DFT results

formula	case	method	remark	energy relative to the polar orthorhombic Pca2_1 film [meV per formula unit]
O-deficient, Er-doped monoclinic Hf0.5Zr0.5O2 (P21/c), 6.25% of cation sites holding Er and 1.56% of O sites empty for charge neutrality	clamped to the polar phase's (111) plane at 0% biaxial strain, in its own lowest orientation, one quasi-random Hf15Zr15Er2O63 cell	GGA-PBEsol	not checked against measurements; the monoclinic phase is strongly distorted	34.9
polar orthorhombic (Pca21) ZrO2 with Be on 3.12% of the cation sites and compensating vacancies on 1.56% of the O sites	clamped to the polar phase's (111) plane at -2% biaxial strain, in its own lowest orientation, one quasi-random Zr31BeO63 cell	HSE06 on r2SCAN+rVV10 geometries	not checked against measurements	0.0